First-principles data

Crystal & Space group & Method & Remark & Result \\
\hline
Fe2BiSbO8 & Immm & DFT-r2SCAN & not the ground state & polycrystalline Poisson's ratio ν (Hill average) 0.301; polycrystalline longitudinal sound velocity 6.678 km/s; transverse wave speed c_T in a polycrystalline solid 3.565 km/s; Debye temperature (elastic) 523.9 K \\
Hf4AuS8 & #216 & DFT-PBEsol & - & polycrystalline Poisson's ratio ν (Hill average) 0.344; polycrystalline longitudinal sound velocity 3.868 km/s; transverse wave speed c_T in a polycrystalline solid 1.888 km/s; Debye temperature (elastic) 226.8 K \\
ZrPtNi4 & #216 & DFT-PBEsol & - & polycrystalline Poisson's ratio ν (Hill average) 0.296; polycrystalline longitudinal sound velocity 5.658 km/s; transverse wave speed c_T in a polycrystalline solid 3.046 km/s; Debye temperature (elastic) 436.2 K \\
FeCo2Ni5 & #65 & DFT-r2SCAN & - & polycrystalline Poisson's ratio ν (Hill average) 0.324; polycrystalline longitudinal sound velocity 5.996 km/s; transverse wave speed c_T in a polycrystalline solid 3.061 km/s; Debye temperature (elastic) 462.6 K \\
Hf2AgS4 & #227 & DFT-PBEsol & - & polycrystalline Poisson's ratio ν (Hill average) 0.391 \\
CaPtSi & P213 & DFT-PBEsol & - & polycrystalline Poisson's ratio ν (Hill average) 0.406; polycrystalline longitudinal sound velocity 4.048 km/s; transverse wave speed c_T in a polycrystalline solid 1.612 km/s; Debye temperature (elastic) 197.2 K \\
Mg2Zn4Se4TeS & #8 & DFT-PBEsol & - & polycrystalline Poisson's ratio ν (Hill average) 0.329; polycrystalline longitudinal sound velocity 4.380 km/s; transverse wave speed c_T in a polycrystalline solid 2.210 km/s; Debye temperature (elastic) 255.9 K \\
Be3Mn4Si3O12S & P-43n & DFT-PBEsol & not the ground state & polycrystalline Poisson's ratio ν (Hill average) 0.342; polycrystalline longitudinal sound velocity 7.431 km/s; transverse wave speed c_T in a polycrystalline solid 3.641 km/s; Debye temperature (elastic) 528.9 K \\
Mo3Co & Pm-3n & SevenNet-0 (machine-learned potential) & - & polycrystalline Poisson's ratio ν (Hill average) 0.383; polycrystalline longitudinal sound velocity 6.124 km/s; transverse wave speed c_T in a polycrystalline solid 2.664 km/s; Debye temperature (elastic) 364.8 K \\
IrRhZnAl & #215 & DFT-r2SCAN & - & polycrystalline Poisson's ratio ν (Hill average) 0.278; polycrystalline longitudinal sound velocity 5.612 km/s; transverse wave speed c_T in a polycrystalline solid 3.114 km/s; Debye temperature (elastic) 435.5 K \\
Ba2LuWO6 & #225 & DFT-PBEsol & - & polycrystalline Poisson's ratio ν (Hill average) 0.271; polycrystalline longitudinal sound velocity 5.675 km/s; transverse wave speed c_T in a polycrystalline solid 3.181 km/s; Debye temperature (elastic) 435.4 K \\
Sr2ScTiO6 & #225 & DFT-r2SCAN & - & polycrystalline Poisson's ratio ν (Hill average) 0.260; polycrystalline longitudinal sound velocity 7.702 km/s; transverse wave speed c_T in a polycrystalline solid 4.385 km/s; Debye temperature (elastic) 619.9 K \\